Simulation summary

formula  symmetry  case  method  computed bandgap [eV]  experimental value
YCuZnAl2  I4mm  -  HSE12s  0.0  -
tetragonal BrCs$_2$N$_3$  P4/mbm, tetragonal  -  optB88-vdW  4.0  -
tetragonal GeNiPd  P4/nmm, tetragonal  uniaxial strain ∥ [110]: +1.5%  LDA (VWN)  0.0  -
monoclinic B$_3$GaInN$_5$  Cm, monoclinic  -  DFT-r2SCAN  2.6  -
hexagonal BaBr$_2$  -  uniaxial strain ∥ [1$\bar{1}$00]: +3%, transverse dimensions constant  rSCAN  4.2  -
tetragonal ordered Cd$_{0.8}$Hg$_{0.2}$Se  I$\bar{4}$, tetragonal  -  DFT (LDA)  0.0  -
LiBeSb  F-43m  -  revPBE0  1.9  -
HfSe2  Pca21  -  AM05  0.8  HfSe2 (P-3m1): band gap = 1.1 eV